Calculated properties

## orthorhombic W₂RuCuAl₄ [Pmm2, #25], neutral copper antisite on the aluminum site (next to 8 Al and 4 W), 32-atom supercell, referenced to the pure elements
PET-OMAD-S (machine-learned potential) results
formation energy E_f: 0.84 eV

## PtPd3Sb [C2/m], neutral Pt vacancy, 30-atom cell
PBEsol results
average outward relaxation of the first-neighbor shell around the defect: -0.039 Å
maximum host-atom displacement: 0.107 Å

## orthorhombic Ti₃GaC [Cmmm, #65], neutral titanium antisite on the gallium site, 30-atom supercell, referenced to the pure elements
AM05 results
remark: doubtful: it includes the strain energy of another functional's geometry
formation energy E_f: 1.37 eV

## orthorhombic sodium thioarsenate [Pmn2₁, #31]
HSE06 results
E_onset (α = 10 μm⁻¹): 4.140 eV
589 nm reflectivity: 10.24 %
n(589 nm): 1.941
imaginary part of the refractive index at 589 nm: 0.000
n(193 nm): 2.236
imaginary part of the refractive index at 193 nm: 1.043